{"compound": "TaMo6Cr", "space_group": "Cmmm", "method": "DFT (PBEsol)", "cell volume per atom [Å³ per atom]": 15.1}
{"compound": "OsReO₆", "system": "two-dimensional structure, strained +0.8% along both in-plane axes", "method": "r²SCAN+rVV10", "magnetization M [μB per atom]": 0.15}